Simulation summary

Formula	Symmetry	Case	Method	Result
Bi<sub>6</sub>Ca<sub>8</sub>Sr (0001)	R-3, No. 148	14.5-Å-thick slab	HSE06	electron affinity 2.25 eV
Ta<sub>5</sub>Se<sub>8</sub>	C2/m, No. 12	Cl substitutional on Se (site 1 of 3), site fraction 1/16	HSE12s	density of states within about 0.4 eV of the Fermi level 0.371 states/eV per atom